Simulation summary

r²SCAN predicts that the point defect Nᵢ× in Mn₆CN₂ (P3̄1m) (27-atom supercell, referenced to the pure elements) has a formation energy of 0.48 eV.